monoclinic Pb5Ba3Si4O16 (Pm)
functional: WC
remark: doubtful: it includes the strain energy of another functional's geometry
energy of mixing from Ba2SiO4 and Pb2SiO4 in the Pnma structure: -10.40 meV/atom